Relaxed structures from a DFT study of C on Hf's site near the interface of amorphous HfO2 on amorphous SiO2

They can include metastable forms and reference structures, such as a clean host or a free molecule. Learned potentials proposed many of the starting structures, and made any amorphous part.

A periodic cell (CHf39O150Si35, charge +1, net moment 1 μB), relaxed in r2SCAN:
225
Lattice="11 0 0 0 11 0 0 0 24.3671" pbc="T T T"
C 4.362 0.54 0.01
Si 8.049 2.45 0.122
O 5.3 10.508 0.051
Hf 7.856 7.335 0.252
O 1.676 3.097 0.432
O 0.798 8.878 0.43
O 7.134 1.337 0.941
Hf 4.191 7.427 0.868
O 9.354 2.927 1.016
O 4.252 1.222 1.14
Hf 10.209 4.942 1.112
O 6.134 7.865 1.17
O 8.935 8.716 1.343
Hf 0.03 10.472 1.36
Hf 7.348 10.189 1.478
O 8.476 5.929 1.713
O 1.965 0.11 1.824
O 9.15 0.167 1.905
Hf 2.381 2.23 2.047
O 3.175 8.813 2.118
O 0.536 5.902 2.156
O 3.305 6.38 2.386
O 4.239 3.281 2.61
O 0.362 1.407 2.741
Hf 5.735 1.919 2.758
O 5.607 10.809 2.806
O 0.173 9.067 2.907
Hf 9.3 1.924 3.025
O 7.43 2.996 2.988
O 9.811 4.174 3.142
Hf 1.671 7.594 3.158
O 7.498 9.251 3.28
O 1.626 3.521 3.38
Hf 9.31 8.3 3.368
Hf 3.461 10.283 3.425
Hf 7.848 4.946 3.489
Hf 3.984 5.04 3.74
O 5.948 5.48 3.718
O 2.84 1.161 3.917
O 8.167 0.642 4.216
Hf 0.381 4.984 4.293
O 10.856 7.061 4.317
O 8.293 6.756 4.434
O 2.16 5.978 4.6
O 2.526 8.784 4.595
O 5.591 1.601 4.724
Hf 6.508 10.21 4.791
Hf 1.254 1.983 4.962
O 10.074 2.321 5.012
O 4.52 10.157 5.118
O 9.36 9.14 5.233
O 3.854 3.82 5.363
O 6.077 8.231 5.433
O 7.682 4.46 5.532
O 0.334 0.179 5.555
O 4.433 6.288 5.587
O 1.249 3.854 5.799
Hf 6.508 6.306 5.821
Hf 9.208 0.289 5.934
O 10.185 5.298 5.98
Hf 9.816 7.303 6.154
Hf 4.055 8.375 6.157
Hf 4.483 2.13 6.318
O 2.436 1.612 6.61
Hf 9.21 3.56 6.611
Hf 2.726 5.132 6.624
O 7.288 10.646 6.582
O 8.414 1.789 7.045
O 8.071 6.878 7.104
O 0.445 8.034 7.097
Hf 0.836 10.071 7.113
O 2.768 9.697 7.37
O 4.896 0.498 7.509
O 3.121 7.001 7.468
O 5.916 2.834 7.582
O 9.818 10.326 7.658
O 5.065 8.707 7.886
O 10.987 3.046 7.967
O 3.4 3.669 7.956
O 1.218 5.5 8.023
O 5.854 5.771 8.003
Hf 6.793 0.943 8.183
Hf 1.821 2.212 8.512
O 8.807 4.242 8.453
O 0.885 0.427 8.604
Hf 1.634 7.42 8.794
Hf 7.797 6.027 8.953
Hf 4.03 10.312 8.962
Hf 5.106 3.966 9.234
Hf 10.816 4.616 9.258
O 9.78 6.457 9.317
Hf 4.888 7.342 9.35
O 3.323 1.24 9.483
O 8.43 1.106 9.579
O 0.393 8.928 9.58
O 6.113 10.416 9.559
O 3.171 8.458 9.67
Hf 10.103 10.757 9.656
O 6.92 7.559 9.829
O 3.828 5.737 9.915
O 5.956 2.166 10.035
O 6.87 4.594 10.155
O 1.378 3.506 10.251
O 1.08 6.262 10.503
Hf 7.96 2.868 10.565
O 9.045 9.255 10.624
O 9.825 3.663 10.878
Hf 10.396 7.669 10.929
O 10.843 0.891 11.041
O 3.984 3.601 10.995
Hf 7.05 9.336 10.999
O 3.888 10.553 11.25
O 5.116 8.309 11.29
Hf 4.191 1.636 11.39
Hf 2.589 5.036 11.445
Hf 0.264 2.572 11.882
O 8.985 6.644 11.969
O 7.324 10.886 12.146
Si 4.174 9.28 12.209
O 2.36 1.861 12.318
O 7.844 2.415 12.431
O 0.355 7.962 12.589
O 5.418 1.555 12.905
O 1.001 4.332 12.936
O 3.478 5.872 12.99
O 7.262 8.224 13.011
O 2.94 8.655 13.04
Si 6.983 1.174 13.051
Si 8.403 7.087 13.389
O 5.207 9.744 13.404
O 0.314 1.854 13.749
Si 1.854 1.403 13.83
O 2.025 10.837 13.995
Si 0.068 7.648 14.139
Si 6.142 8.672 14.167
O 9.629 4.189 14.29
O 7.719 5.919 14.264
O 9.47 7.853 14.347
Si 0.231 4.584 14.394
Si 4.307 6.032 14.367
O 5.33 7.31 14.398
Si 2.34 9.332 14.405
O 7.419 0.902 14.581
O 5.077 4.619 14.607
O 0.433 6.163 14.614
O 2.799 2.164 14.872
O 0.996 8.657 14.978
Si 8.418 4.797 15.213
O 6.999 9.384 15.338
O 3.421 9.288 15.605
O 3.434 6.284 15.728
O 7.226 3.849 15.807
O 0.728 3.873 15.752
Si 7.608 10.86 15.781
Si 5.599 3.93 15.988
O 4.942 2.469 16.273
O 9.15 10.903 16.303
Si 3.394 2.002 16.368
O 9.184 5.46 16.48
O 0.281 1.439 16.844
O 3.078 0.514 16.888
O 6.737 0.321 17.058
Si 0.89 2.956 17.067
Si 3.32 9.942 17.085
O 5.034 4.846 17.223
Si 4.153 6.221 17.19
O 2.487 2.927 17.345
O 5.246 7.393 17.433
Si 9.988 0.663 17.472
O 4.692 9.857 17.862
Si 8.892 5.756 18.039
O 2.276 9.082 17.983
O 9.141 1.836 18.24
O 7.518 6.525 18.165
Si 6.125 10.408 18.223
O 3.041 6.497 18.336
O 0.15 3.535 18.393
Si 6.405 7.578 18.547
O 7.022 9.076 18.464
O 10.355 10.593 18.643
O 10.06 6.66 18.678
O 8.709 4.367 18.837
Si 9.713 3.133 19.035
Si 2.535 7.88 19.056
O 5.95 0.274 19.56
O 1.199 7.519 19.847
Si 10.635 7.283 20.041
O 5.914 7.274 20.065
O 3.587 8.421 20.175
Si 9.888 10.292 20.172
O 8.354 10.716 20.439
O 9.961 8.696 20.452
O 9.806 2.868 20.647
Si 7.019 0.563 20.707
O 7.305 2.138 20.75
Si 4.711 7.685 21.067
O 10.762 0.168 21.204
O 10.363 6.211 21.258
Si 8.487 2.845 21.583
O 4.024 6.378 21.705
O 8.01 4.344 21.927
O 6.384 0.146 22.134
O 5.341 8.696 22.199
O 5.357 4.258 22.43
O 1.183 1.968 22.457
O 2.737 4.16 22.527
Si 0.627 0.394 22.552
O 1.587 10.043 22.555
Si 4.024 5.137 22.746
Si 10.914 6.162 22.767
O 1.083 7.265 22.837
O 8.62 2.047 23.014
Si 6.815 4.681 22.965
Si 6.056 9.868 23.013
Si 1.51 3.369 23.209
O 0.298 4.594 23.308
O 6.915 6.244 23.288
O 3.73 0.747 23.385
Si 1.677 8.683 23.466
O 3.214 8.37 23.817
O 7.383 9.346 23.821
O 9.778 6.378 23.946
O 10.843 0.345 23.958
O 4.11 5.703 24.249
O 7.12 3.781 24.314

A periodic cell (CHf39O150Si35, charge -1, net moment 1 μB), relaxed in r2SCAN:
225
Lattice="11 0 0 0 11 0 0 0 24.3671" pbc="T T T"
C 4.052 0.769 0.039
Si 8.17 2.524 0.163
Hf 7.83 7.542 0.184
O 1.936 2.895 0.293
O 0.89 8.796 0.463
O 7.247 1.417 0.978
Hf 4.181 7.247 0.997
O 9.442 2.998 1.095
O 6.058 7.686 1.243
Hf 10.296 4.984 1.268
Hf 0.225 10.434 1.322
O 4.178 1.228 1.354
O 8.959 8.822 1.418
O 8.616 6.065 1.649
Hf 7.627 10.383 1.645
O 1.981 0.189 1.813
O 9.413 0.304 1.912
Hf 2.344 2.304 2.134
O 0.56 6.009 2.35
O 3.188 8.773 2.402
O 3.223 6.347 2.517
O 4.34 3.341 2.656
O 5.78 10.885 2.688
Hf 5.819 2.022 2.781
O 0.396 1.847 2.941
O 0.196 9.066 2.942
Hf 3.663 10.588 2.927
O 7.459 3.114 2.995
Hf 9.39 2.052 3.088
O 9.783 4.261 3.297
O 1.876 3.804 3.409
Hf 7.8 5.075 3.423
Hf 1.674 7.669 3.381
Hf 9.351 8.287 3.398
O 7.565 9.29 3.385
Hf 3.869 4.986 3.813
O 5.897 5.502 3.75
O 2.88 1.239 3.952
O 8.177 0.686 4.137
Hf 0.384 5.043 4.403
O 10.79 7.061 4.445
O 8.244 6.791 4.472
O 5.573 1.498 4.722
O 2.131 6.022 4.795
O 4.364 9.997 4.767
Hf 6.393 10.228 4.762
Hf 1.243 2.002 4.978
O 10.011 2.363 5.131
O 2.088 8.709 5.093
O 9.48 9.139 5.256
O 0.277 0.229 5.386
O 3.895 3.821 5.482
O 7.627 4.483 5.502
O 6.038 8.265 5.453
O 4.397 6.316 5.624
O 1.237 3.847 5.845
Hf 6.439 6.327 5.794
Hf 9.191 0.301 5.891
O 10.149 5.296 6.116
Hf 3.98 8.378 6.126
Hf 9.73 7.295 6.238
Hf 4.416 2.061 6.321
O 7.269 10.628 6.514
O 2.415 1.579 6.634
Hf 9.084 3.572 6.579
Hf 0.944 9.819 6.63
Hf 2.719 5.09 6.73
O 8.371 1.755 7.058
O 7.979 6.839 7.144
O 0.363 7.939 7.223
O 4.887 0.393 7.444
O 2.778 9.629 7.383
O 9.834 10.221 7.533
O 5.871 2.754 7.593
O 3.147 6.96 7.565
O 5.047 8.661 7.871
O 10.975 2.99 8.003
O 3.342 3.593 8.04
O 5.79 5.691 8.046
O 1.209 5.492 8.095
O 0.946 0.162 8.237
Hf 6.782 0.883 8.153
O 8.758 4.152 8.495
Hf 1.672 1.98 8.588
Hf 1.631 7.416 8.844
Hf 7.75 5.942 8.974
Hf 4.005 10.259 8.951
Hf 5.053 3.905 9.228
Hf 10.805 4.568 9.24
Hf 4.866 7.301 9.322
O 9.725 6.394 9.363
Hf 10.248 10.645 9.428
O 3.31 1.156 9.493
O 6.106 10.364 9.535
O 8.442 1.026 9.557
O 3.178 8.449 9.715
O 0.414 8.899 9.699
O 6.901 7.499 9.833
O 5.938 2.093 10.033
O 3.807 5.713 9.961
O 6.834 4.524 10.181
O 1.392 3.558 10.277
O 0.229 1.096 10.421
Hf 7.963 2.8 10.492
O 9.056 9.239 10.549
O 1.069 6.286 10.567
O 9.818 3.597 10.88
Hf 7.075 9.302 10.938
O 3.978 3.552 11.02
Hf 10.368 7.639 10.953
O 5.139 8.271 11.305
O 3.899 10.513 11.278
Hf 4.222 1.587 11.375
Hf 2.58 5.008 11.431
Hf 0.291 2.52 11.776
O 9.001 6.603 12.05
Si 4.19 9.232 12.216
O 7.294 10.808 12.154
O 2.379 1.785 12.302
O 7.886 2.321 12.371
O 0.282 8.068 12.625
O 5.436 1.536 12.912
O 0.958 4.222 12.918
Si 6.995 1.126 13.023
O 3.423 5.83 13.037
O 7.271 8.2 13.037
O 2.962 8.585 13.057
Si 8.398 7.068 13.447
O 5.186 9.716 13.438
O 0.256 1.658 13.589
Si 1.818 1.303 13.771
O 2.027 10.751 14.01
Si 0.049 7.643 14.152
Si 6.137 8.646 14.169
O 9.585 4.134 14.285
Si 0.185 4.541 14.344
O 7.696 5.897 14.308
Si 4.288 6.011 14.38
O 5.326 7.279 14.401
O 9.456 7.825 14.432
Si 2.372 9.255 14.427
O 0.4 6.121 14.517
O 7.439 0.868 14.559
O 5.058 4.596 14.608
O 2.696 2.1 14.856
O 1.044 8.561 15.025
Si 8.386 4.74 15.216
O 6.986 9.358 15.353
O 3.46 9.252 15.629
O 0.701 3.853 15.706
O 7.198 3.772 15.784
O 3.464 6.274 15.774
Si 7.604 10.836 15.768
Si 5.577 3.888 15.973
O 4.887 2.437 16.229
Si 3.343 1.961 16.33
O 9.143 10.875 16.299
O 9.14 5.383 16.493
O 0.254 1.439 16.784
O 3.064 0.479 16.885
O 6.738 0.322 17.04
Si 0.865 2.948 17.026
Si 3.357 9.917 17.104
O 5.071 4.814 17.227
Si 4.208 6.203 17.224
O 2.461 2.907 17.308
Si 9.98 0.664 17.449
O 5.305 7.372 17.482
O 4.719 9.888 17.911
O 2.336 9.045 18.004
Si 8.917 5.718 18.054
O 9.134 1.835 18.22
Si 6.167 10.431 18.244
O 7.585 6.548 18.253
O 0.141 3.523 18.357
O 3.108 6.467 18.382
O 7.056 9.094 18.483
O 10.16 6.58 18.587
Si 6.453 7.592 18.61
O 10.397 10.625 18.616
O 8.716 4.345 18.876
Si 9.727 3.11 19.044
Si 2.584 7.851 19.093
O 6.061 0.321 19.569
O 1.219 7.511 19.818
Si 10.655 7.245 19.971
O 5.957 7.319 20.128
Si 9.959 10.263 20.144
O 3.615 8.393 20.225
O 9.932 8.66 20.272
O 8.466 10.776 20.491
O 9.883 2.818 20.642
Si 7.109 0.593 20.749
O 7.391 2.169 20.817
Si 4.752 7.705 21.15
O 10.341 6.243 21.199
O 10.96 10.992 21.166
Si 8.597 2.871 21.632
O 4.099 6.375 21.784
O 8.148 4.379 21.956
O 6.424 0.176 22.141
O 5.348 8.77 22.245
O 1.688 1.601 22.317
O 5.523 4.28 22.383
Si 0.849 0.205 22.504
O 2.977 3.974 22.476
O 1.849 9.919 22.582
O 1.059 7.346 22.722
Si 4.154 5.076 22.763
Si 10.596 6.635 22.765
Si 6.943 4.726 22.984
O 8.746 2.088 23.067
Si 5.898 10.022 23.101
Si 2.601 2.585 23.213
O 6.946 6.269 23.335
O 9.422 7.566 23.338
O 4.052 1.759 23.491
Si 1.771 8.575 23.505
O 10.641 5.332 23.752
O 0.015 0.266 23.876
O 3.271 8.203 23.93
O 7.134 9.561 24.088
O 4.86 10.698 24.187
O 7.228 3.835 24.34
O 4.173 5.557 24.299

A periodic cell (CHf39O150Si35, charge -2), relaxed in r2SCAN:
225
Lattice="11 0 0 0 11 0 0 0 24.3671" pbc="T T T"
O 5.213 9.79 0.041
O 7.158 3.423 0.084
Hf 8.062 7.242 0.13
Si 8.232 2.184 0.216
C 5.122 1.643 0.289
O 3.151 2.185 0.308
O 0.869 8.789 0.384
O 1.086 3.303 0.586
Hf 4.269 7.582 0.844
O 7.498 0.974 1.091
O 9.487 2.701 1.114
Hf 10.609 4.665 1.12
O 6.241 7.794 1.315
O 8.731 5.695 1.401
O 8.79 8.66 1.429
Hf 6.913 9.763 1.373
Hf 0.402 10.453 1.369
O 2.125 0.283 1.964
O 3.19 8.852 2.115
Hf 2.369 2.387 2.188
O 0.632 5.974 2.224
O 3.467 6.467 2.43
O 9.79 10.955 2.502
O 4.406 3.173 2.615
Hf 5.916 1.907 2.662
O 5.347 10.846 2.679
O 7.54 3.018 2.926
O 0.384 9.037 2.861
Hf 9.397 1.849 3.102
O 0.479 1.983 3.124
Hf 1.797 7.579 3.14
O 2.074 4.062 3.219
O 9.893 4.184 3.235
Hf 7.956 5.02 3.188
Hf 9.409 8.707 3.344
O 7.426 9.448 3.306
Hf 3.381 10.382 3.399
O 6.007 5.451 3.556
Hf 3.949 4.985 3.688
O 2.873 1.359 4.136
O 8.271 6.877 4.188
O 8.094 0.715 4.295
Hf 0.423 5.112 4.258
O 10.821 7.17 4.325
O 5.676 1.549 4.644
O 2.579 8.82 4.6
O 2.183 6.106 4.712
Hf 6.426 10.387 4.784
Hf 1.118 1.936 5.1
O 9.959 2.262 5.185
O 4.422 10.349 5.195
O 5.989 8.37 5.318
O 9.304 9.235 5.327
O 7.673 4.53 5.359
Hf 6.538 6.424 5.421
O 3.929 3.836 5.453
O 4.497 6.327 5.513
O 0.262 0.152 5.677
O 1.262 3.861 5.685
Hf 9.104 0.358 6.026
O 10.177 5.324 5.965
Hf 4.365 1.951 6.1
Hf 9.763 7.327 6.07
Hf 4.033 8.427 6.102
Hf 9.052 3.642 6.475
Hf 2.743 5.145 6.594
O 7.191 10.697 6.615
O 2.384 1.594 6.715
O 7.948 6.824 6.952
O 8.269 1.881 7.111
O 0.351 8.032 7.111
Hf 0.715 10.059 7.257
O 3.139 7.011 7.445
O 2.661 9.679 7.414
O 4.806 0.507 7.534
O 5.726 2.81 7.527
O 9.701 10.393 7.761
O 5.015 8.745 7.883
O 10.999 3.058 7.961
O 1.172 5.54 7.978
O 3.246 3.755 8.067
O 5.694 5.736 8.143
Hf 6.68 1.016 8.191
O 8.777 4.281 8.374
Hf 1.79 2.242 8.551
O 0.81 0.449 8.73
Hf 1.62 7.423 8.748
Hf 7.692 6.011 8.832
Hf 3.96 10.313 8.959
Hf 5.027 3.964 9.153
Hf 10.755 4.648 9.179
O 9.668 6.479 9.284
Hf 4.838 7.343 9.305
O 3.284 1.244 9.529
O 0.346 8.934 9.549
O 8.364 1.13 9.62
O 6.051 10.434 9.573
O 3.126 8.473 9.684
Hf 10.013 10.817 9.729
O 6.886 7.57 9.777
O 3.687 5.812 9.932
O 5.909 2.178 10.026
O 6.851 4.582 10.127
O 1.305 3.543 10.286
O 0.985 6.273 10.457
Hf 7.908 2.893 10.578
O 8.999 9.257 10.639
O 9.764 3.703 10.852
Hf 10.343 7.659 10.867
Hf 6.992 9.33 10.948
O 3.938 3.626 10.986
O 10.725 0.918 11.166
O 5.087 8.307 11.293
O 3.857 10.568 11.28
Hf 4.153 1.665 11.378
Hf 2.529 5.055 11.386
Hf 0.19 2.637 11.881
O 8.973 6.62 11.973
Si 4.144 9.28 12.202
O 7.271 10.854 12.157
O 2.31 1.876 12.314
O 7.794 2.405 12.45
O 0.305 7.955 12.556
O 5.376 1.544 12.918
O 3.437 5.888 12.943
Si 6.938 1.15 13.046
O 0.969 4.355 12.955
O 7.219 8.192 12.992
O 2.893 8.667 13.023
Si 8.374 7.076 13.369
O 5.16 9.718 13.429
Si 1.792 1.42 13.81
O 0.268 1.907 13.768
O 1.94 10.848 13.991
Si 0.016 7.651 14.101
Si 6.113 8.639 14.148
O 9.598 4.144 14.237
O 7.7 5.9 14.252
Si 4.268 6.007 14.303
O 9.421 7.869 14.333
Si 0.19 4.585 14.392
O 5.304 7.273 14.393
Si 2.283 9.344 14.376
O 5.026 4.581 14.54
O 7.382 0.866 14.582
O 0.346 6.169 14.617
O 2.741 2.156 14.875
O 0.951 8.649 14.951
Si 8.382 4.735 15.156
O 6.986 9.338 15.324
O 3.369 9.303 15.575
O 7.173 3.789 15.725
O 3.374 6.236 15.655
O 0.68 3.911 15.777
Si 7.599 10.812 15.765
Si 5.551 3.89 15.916
O 4.883 2.443 16.255
O 9.144 10.881 16.294
Si 3.327 1.99 16.367
O 9.17 5.324 16.44
O 0.223 1.471 16.826
O 3.013 0.505 16.901
O 6.759 0.241 17.069
Si 0.829 2.979 17.081
O 5.013 4.828 17.145
Si 4.1 6.18 17.109
Si 3.296 9.931 17.062
O 2.431 2.925 17.349
O 5.149 7.39 17.356
Si 9.933 0.7 17.464
O 4.677 9.868 17.815
O 7.443 6.494 17.923
Si 8.836 5.741 17.96
O 2.3 9.037 17.968
O 9.047 1.889 18.163
O 2.982 6.403 18.248
Si 6.114 10.353 18.237
O 0.078 3.527 18.417
O 9.967 6.724 18.524
Si 6.323 7.47 18.474
O 6.926 8.977 18.534
O 10.343 10.701 18.673
O 8.654 4.413 18.859
Si 9.618 3.141 19.041
Si 2.53 7.789 18.998
O 5.961 0.259 19.536
O 1.149 7.466 19.681
O 5.832 6.95 19.923
Si 10.592 7.268 19.91
O 3.598 8.206 20.146
Si 9.902 10.308 20.198
O 9.982 8.705 20.331
O 8.363 10.705 20.456
O 9.656 2.776 20.624
Si 6.952 0.399 20.789
O 7.172 1.974 20.989
Si 4.691 7.37 21.015
O 10.344 6.158 21.061
O 10.797 0.134 21.257
Si 8.427 2.71 21.682
O 3.982 6.079 21.652
O 6.23 10.733 22.044
O 7.92 4.182 22.077
O 5.427 8.271 22.129
O 1.009 7.419 22.535
Si 0.678 0.322 22.616
O 1.427 1.786 22.615
Si 10.654 6.539 22.624
O 1.708 10.058 22.579
O 5.292 4.086 22.683
O 2.659 4.101 22.843
Si 3.99 5.049 22.917
Si 6.006 9.483 23.021
O 8.745 1.886 23.061
Si 6.774 4.443 23.206
O 9.447 7.426 23.163
Si 1.698 8.624 23.381
O 5.3 1.539 23.545
O 10.749 5.265 23.623
O 6.848 5.971 23.602
Si 2.064 2.848 23.675
O 3.194 8.193 23.679
O 7.445 9.13 23.704
O 10.865 0.281 24.004
O 4.136 5.775 24.331

A periodic cell (CHf39O150Si35, charge -2), relaxed in r2SCAN:
225
Lattice="11 0 0 0 11 0 0 0 24.3671" pbc="T T T"
O 5.247 9.746 0.047
O 7.059 3.343 0.084
Si 8.185 2.146 0.195
Hf 8.083 7.186 0.151
O 0.894 8.783 0.364
O 1.432 3.11 0.569
Hf 4.285 7.573 0.831
O 4.134 1.861 0.946
O 7.384 0.953 1.024
O 9.487 2.664 1.064
Hf 10.68 4.572 1.124
O 6.254 7.768 1.344
Hf 0.431 10.456 1.344
O 8.829 5.597 1.36
O 8.815 8.605 1.434
Hf 6.937 9.735 1.357
O 2.141 0.317 1.963
O 3.189 8.856 2.079
O 0.647 5.932 2.218
Hf 2.5 2.415 2.291
O 9.805 0.015 2.396
O 3.483 6.481 2.439
Hf 5.861 1.917 2.518
O 5.373 10.824 2.652
O 4.479 3.313 2.791
O 0.382 9.035 2.845
O 7.538 2.976 2.852
Hf 9.441 1.851 3.103
Hf 1.813 7.583 3.14
O 0.54 2.006 3.153
O 9.924 4.14 3.241
Hf 7.968 4.952 3.158
O 2.104 4.079 3.253
O 7.483 9.471 3.295
Hf 9.421 8.644 3.352
Hf 3.417 10.378 3.356
O 6.049 5.523 3.52
Hf 3.997 5.059 3.768
O 8.326 6.882 4.101
O 2.935 1.381 4.164
O 8.19 0.705 4.305
Hf 0.449 5.114 4.268
O 10.878 7.172 4.359
O 5.744 1.562 4.527
O 2.632 8.829 4.566
O 2.214 6.121 4.733
Hf 6.47 10.447 4.73
Hf 1.132 1.95 5.134
O 10.01 2.251 5.202
O 4.45 10.422 5.172
O 7.711 4.528 5.274
Hf 6.599 6.524 5.317
O 5.996 8.435 5.256
O 9.352 9.204 5.341
O 3.95 3.841 5.517
O 4.569 6.352 5.543
O 0.321 0.138 5.708
O 1.28 3.88 5.706
Hf 9.17 0.338 6.04
Hf 4.387 1.893 5.981
O 10.189 5.325 5.959
Hf 9.828 7.329 6.124
Hf 4.055 8.475 6.111
Hf 9.053 3.644 6.442
Hf 2.75 5.167 6.64
O 7.233 10.691 6.587
O 2.428 1.646 6.723
O 7.927 6.808 6.92
O 8.317 1.868 7.105
O 0.401 8.018 7.167
O 2.753 9.789 7.309
Hf 0.79 10.029 7.282
O 3.115 7.06 7.447
O 4.856 0.538 7.483
O 5.783 2.791 7.479
O 9.755 10.383 7.78
O 5.046 8.745 7.882
O -0.001 3.038 7.967
O 1.16 5.532 8.004
O 3.245 3.819 8.135
Hf 6.736 0.989 8.154
O 8.775 4.314 8.306
O 5.574 5.727 8.291
Hf 1.796 2.267 8.554
O 0.892 0.415 8.764
Hf 7.642 6.006 8.824
Hf 1.671 7.351 8.906
Hf 3.989 10.395 8.928
Hf 5.085 3.852 9.073
Hf 10.714 4.652 9.171
O 9.59 6.49 9.264
Hf 4.787 7.396 9.325
O 3.346 1.328 9.516
O 6.069 10.436 9.538
O 8.391 1.093 9.618
O 3.112 8.653 9.629
O 0.348 8.878 9.61
Hf 10.058 10.785 9.745
O 6.849 7.567 9.795
O 5.931 2.138 10.033
O 3.302 6.142 9.98
O 6.896 4.516 10.087
O 1.29 3.53 10.295
O 0.798 6.18 10.507
Hf 7.908 2.829 10.604
O 8.976 9.271 10.652
O 9.738 3.692 10.833
O 3.966 3.746 10.921
Hf 10.261 7.623 10.882
Hf 6.974 9.349 10.943
O 10.73 0.921 11.175
O 5.051 8.364 11.296
O 3.889 10.665 11.297
Hf 4.144 1.755 11.391
Hf 2.461 5.066 11.412
Hf 0.166 2.653 11.879
O 8.885 6.618 11.996
Si 4.124 9.355 12.204
O 7.199 10.87 12.168
O 2.308 1.952 12.325
O 7.806 2.389 12.488
O 0.267 7.911 12.552
O 5.358 1.623 12.933
O 0.918 4.378 12.964
O 3.391 5.884 12.971
O 7.172 8.221 13.023
O 2.852 8.724 12.979
Si 6.902 1.164 13.075
Si 8.317 7.094 13.399
O 5.115 9.754 13.463
Si 1.78 1.463 13.813
O 0.252 1.928 13.767
O 1.933 10.891 13.976
Si 10.981 7.653 14.103
O 9.558 4.167 14.239
Si 6.061 8.665 14.175
O 7.654 5.926 14.3
Si 4.229 6.016 14.324
O 9.387 7.881 14.339
Si 2.246 9.376 14.347
Si 0.15 4.601 14.408
O 5.25 7.295 14.401
O 7.315 0.868 14.616
O 5.004 4.597 14.562
O 0.315 6.183 14.654
O 2.726 2.19 14.884
O 0.91 8.687 14.917
Si 8.349 4.746 15.174
O 6.929 9.353 15.363
O 3.324 9.309 15.552
O 7.147 3.793 15.744
O 3.341 6.233 15.68
O 0.642 3.905 15.781
Si 7.562 10.821 15.801
Si 5.525 3.897 15.934
O 4.864 2.444 16.267
O 9.123 10.89 16.277
Si 3.307 2 16.375
O 9.159 5.31 16.454
O 0.21 1.46 16.835
O 2.988 0.511 16.89
Si 3.277 9.938 17.039
O 6.775 0.258 17.139
Si 0.804 2.975 17.086
Si 4.072 6.177 17.13
O 4.98 4.821 17.17
O 2.407 2.931 17.357
O 5.139 7.375 17.358
Si 9.924 0.674 17.464
O 4.678 9.87 17.751
O 7.452 6.496 17.934
Si 8.83 5.716 17.976
O 2.289 9.05 17.957
O 9.055 1.852 18.201
O 2.957 6.417 18.268
Si 6.088 10.345 18.266
O 0.058 3.524 18.423
O 9.986 6.665 18.547
Si 6.316 7.459 18.472
O 6.903 8.968 18.54
O 10.329 10.624 18.634
O 8.624 4.382 18.861
Si 2.516 7.816 19.002
Si 9.607 3.124 19.058
O 5.879 0.193 19.602
O 1.137 7.525 19.707
O 5.822 6.934 19.916
Si 10.591 7.233 19.931
O 3.603 8.242 20.126
Si 9.854 10.25 20.155
O 9.91 8.646 20.339
O 8.324 10.693 20.367
O 9.66 2.794 20.647
Si 6.941 0.402 20.79
O 7.181 1.985 20.925
Si 4.694 7.407 20.997
O 10.402 6.097 21.07
O 10.741 0.077 21.217
O 3.976 6.126 21.644
Si 8.409 2.707 21.678
O 7.901 4.169 22.117
O 5.453 8.335 22.071
O 6.361 10.788 22.136
Si 0.653 0.261 22.548
O 1.389 1.735 22.486
O 1.676 9.992 22.505
Si 10.724 6.425 22.643
O 1.058 7.333 22.57
O 2.658 4.087 22.742
O 5.263 4.095 22.658
Si 3.967 5.066 22.878
O 8.709 1.858 23.044
Si 6.047 9.495 23.023
O 4.506 1.331 23.159
Si 6.732 4.41 23.229
O 9.493 7.261 23.209
Si 1.718 8.592 23.364
Si 2.187 2.729 23.491
O 10.871 5.13 23.624
O 6.811 5.925 23.682
O 3.229 8.213 23.659
O 7.473 9.06 23.702
O 10.894 0.255 23.963
C 3.795 1.808 23.999
O 4.068 5.763 24.312
